Computed values

hexagonal Sr2PbW3Si3N12 in P63, temperature: 300 by Boltzmann equation in PET-MAD, on a structure that the potential relaxed and DFT didn't => lattice thermal conductivity (LTC) along the highest-LTC direction, MLFF-based BTE, 300 K 1.72 W/(m K), κ_L along the lowest-κ direction at 300 K (MLIP, BTE) 0.94 W/(m K), ratio of largest to smallest principal lattice thermal conductivity at 300 K from the phonon Boltzmann equation with a machine-learnt potential 1.83, MLIP-BTE average phonon linewidth normalized by frequency at 300 K 2.85 %, fractional contribution of the wave-like channel to κ_ph at T = 300 K from the BTE using a machine-learning potential (MLP) 41.29 %, fraction of the scattering of heat-carrying phonons arising from four-phonon (4ph) processes at 300 K in a Boltzmann transport calculation with a machine learning interatomic potential (MLIP) 13.2 %
tetragonal TaVO4 in I41md, temperature: 300 by Boltzmann equation in PET-OMat, on a structure that the potential relaxed and DFT didn't (remark: without scattering by spins) => lattice thermal conductivity (LTC) along the highest-LTC direction, MLFF-based BTE, 300 K 9.86 W/(m K), κ_L along the lowest-κ direction at 300 K (MLIP, BTE) 8.17 W/(m K), ratio of largest to smallest principal lattice thermal conductivity at 300 K from the phonon Boltzmann equation with a machine-learnt potential 1.21, κ_L along a at 300 K (MLIP, BTE) 8.17 W/(m K), MLIP-based phonon thermal conductivity in the b direction at 300 K from Boltzmann transport theory 8.17 W/(m K), lattice thermal conductivity κ_L in the c direction at 300 K from the phonon BTE with a machine learning interatomic potential 9.86 W/(m K)
tetragonal ZnGa2SiSb4 in I-42m, temperature: 300 by Boltzmann equation in PET-MAD, on a structure that the potential relaxed and DFT didn't => lattice thermal conductivity (LTC) along the highest-LTC direction, MLFF-based BTE, 300 K 30.51 W/(m K), κ_L along the lowest-κ direction at 300 K (MLIP, BTE) 29.69 W/(m K), ratio of largest to smallest principal lattice thermal conductivity at 300 K from the phonon Boltzmann equation with a machine-learnt potential 1.03, isotropic average of κ_l at 300 K in the absence of isotopic disorder (MLFF-based Boltzmann transport calculation) 30.80 W/(m K), MLIP-BTE average phonon linewidth normalized by frequency at 300 K 0.55 %, fractional contribution of the wave-like channel to κ_ph at T = 300 K from the BTE using a machine-learning potential (MLP) 0.42 %